{"compound": "bare monoclinic HfO2(-111)", "system": "surface Hf atom (bonded to 6 O, and to Br of the adsorbate; 1.3 Å below the adsorbate-free surface's top heavy atom; one of 2 alike) beside reacted Br2 (split into Br (on Hf) and Br (on O)), coverage 0.76 per nm²", "method": "r2SCAN ΔSCF on r2SCAN+rVV10 geometries", "remark": "its lab check passed, but had no case like this; its calibration, in a metal, may not carry over; other products may be lower; less sure for a transition metal in a compound", "core-level Hf 4f7/2 binding energy (from the vacuum level of the adsorbate-free surface, calibrated to one measured line) [eV]": 21.67}